We ran r²SCAN on AlGa₂NiRh₂Ti₃ (Amm2, #38) and found that its formation energy from the elements is -0.76 eV per atom.
When O₄VW (I4₁md, #109) ([100] axis strained uniaxially by +3%) is calculated with optB88-vdW, the density of states within about 0.4 eV of the Fermi energy is 0.408 states/eV per atom.